r2SCAN+rVV10 predicts that Y₂Te₃ (No. 70) (absolute temperature 600 K) has a frequency below which heat is carried in 100 nm grains (50%) of 35 cm-1 and a frequency below which heat is carried in 100 nm grains (90%) of 100 cm-1.
r²SCAN predicts that NASICON-type CsHf₂(PO₄)₃ (absolute temperature 300 K) has a frequency below which heat is carried in 100 nm grains (50%) of 69 cm-1 and a frequency below which heat is carried in 100 nm grains (90%) of 189 cm-1.
r²SCAN predicts that BaGa₁₂O₁₉ (No. 186) (absolute temperature 600 K) has a frequency below which heat is carried in 100 nm grains (50%) of 93 cm-1 and a frequency below which heat is carried in 100 nm grains (90%) of 262 cm-1.
r2SCAN+U predicts that BaMn₂(P₂O₇)₂ (No. 2) (absolute temperature 300 K) has a frequency below which heat is carried in 100 nm grains (50%) of 87 cm-1 and a frequency below which heat is carried in 100 nm grains (90%) of 318 cm-1.
r²SCAN predicts that Na₃AgO₂ (No. 72) (absolute temperature 300 K) has a frequency below which heat is carried in 100 nm grains (50%) of 69 cm-1 and a frequency below which heat is carried in 100 nm grains (90%) of 228 cm-1.
r2SCAN+rVV10 gives Na3ScBr6 (P-31c) (at 300 K) a frequency below which heat is carried in 100 nm grains (50%) of 25 cm-1 and a frequency below which heat is carried in 100 nm grains (90%) of 122 cm-1.
r²SCAN gives AgScCr₂O₈ (No. 119) (absolute temperature 300 K) a frequency below which heat is carried in 100 nm grains (50%) of 69 cm-1 and a frequency below which heat is carried in 100 nm grains (90%) of 237 cm-1.
r²SCAN predicts that Li₂SeO₄ (No. 148) (absolute temperature 600 K) has a frequency below which heat is carried in 100 nm grains (50%) of 49 cm-1 and a frequency below which heat is carried in 100 nm grains (90%) of 160 cm-1.
r2SCAN+rVV10 predicts that Ba5SeS4 (Immm) (at 600 K) has a frequency below which heat is carried in 100 nm grains (50%) of 51 cm-1 and a frequency below which heat is carried in 100 nm grains (90%) of 101 cm-1.
r2SCAN+U predicts that orthorhombic VPO₄ (No. 63) (absolute temperature 300 K) has a frequency below which heat is carried in 100 nm grains (50%) of 139 cm-1 and a frequency below which heat is carried in 100 nm grains (90%) of 297 cm-1.
r2SCAN+rVV10 predicts that Cu(NO₃)₂ (No. 2) (absolute temperature 300 K) has a frequency below which heat is carried in 100 nm grains (50%) of 71 cm-1 and a frequency below which heat is carried in 100 nm grains (90%) of 177 cm-1.
r²SCAN gives ZrPtGe (No. 216) (absolute temperature 300 K) a frequency below which heat is carried in 100 nm grains (50%) of 82 cm-1 and a frequency below which heat is carried in 100 nm grains (90%) of 162 cm-1.
r2SCAN+rVV10 gives BiScS3 (P21/m) (at 300 K) a frequency below which heat is carried in 100 nm grains (50%) of 60 cm-1 and a frequency below which heat is carried in 100 nm grains (90%) of 199 cm-1.
r²SCAN predicts that PtSe (No. 131) (absolute temperature 300 K) has a frequency below which heat is carried in 100 nm grains (50%) of 64 cm-1 and a frequency below which heat is carried in 100 nm grains (90%) of 129 cm-1.
r²SCAN predicts that Sr₂Mn₂O₄Se (No. 62) (absolute temperature 300 K) has a frequency below which heat is carried in 100 nm grains (50%) of 61 cm-1 and a frequency below which heat is carried in 100 nm grains (90%) of 426 cm-1.
r²SCAN predicts that AgPdInO₄ (No. 74) (absolute temperature 600 K) has a frequency below which heat is carried in 100 nm grains (50%) of 109 cm-1 and a frequency below which heat is carried in 100 nm grains (90%) of 346 cm-1.
r2SCAN+rVV10 predicts that BiAsTeSe₂ (No. 160) (absolute temperature 300 K) has a frequency below which heat is carried in 100 nm grains (50%) of 37 cm-1 and a frequency below which heat is carried in 100 nm grains (90%) of 113 cm-1.
r²SCAN predicts that CaLa2PdO6 (P21/c) (at 300 K) has a frequency below which heat is carried in 100 nm grains (50%) of 64 cm-1 and a frequency below which heat is carried in 100 nm grains (90%) of 195 cm-1.
r2SCAN+U gives BaMn(PO₄)₂ (No. 12) (absolute temperature 300 K) a frequency below which heat is carried in 100 nm grains (50%) of 130 cm-1 and a frequency below which heat is carried in 100 nm grains (90%) of 402 cm-1.
r²SCAN predicts that Ho₂O₂(CN₂) (No. 164) (absolute temperature 300 K) has a frequency below which heat is carried in 100 nm grains (50%) of 90 cm-1 and a frequency below which heat is carried in 100 nm grains (90%) of 183 cm-1.
r²SCAN gives CuMnSnS₄ (No. 74) (absolute temperature 600 K) a frequency below which heat is carried in 100 nm grains (50%) of 51 cm-1 and a frequency below which heat is carried in 100 nm grains (90%) of 136 cm-1.
r2SCAN+rVV10 predicts that RbCaAs (No. 129) (absolute temperature 300 K) has a frequency below which heat is carried in 100 nm grains (50%) of 74 cm-1 and a frequency below which heat is carried in 100 nm grains (90%) of 205 cm-1.
r2SCAN+rVV10 gives TeSe (P1) (at 300 K) a frequency below which heat is carried in 100 nm grains (50%) of 35 cm-1 and a frequency below which heat is carried in 100 nm grains (90%) of 58 cm-1.
r²SCAN gives LiAg3O2 (Ibam) (at 300 K) a frequency below which heat is carried in 100 nm grains (50%) of 62 cm-1 and a frequency below which heat is carried in 100 nm grains (90%) of 244 cm-1.